Simulation summary

1. TiCo₂CuAlGa (space group Pmm2, orthorhombic), Pmm2-ordered, unlike-pair fraction 0%: mBEEF (remark: doubtful: it includes the strain energy of another functional's geometry) E − E(Pmm2 order, 50% unlike pairs) 0.029 meV per atom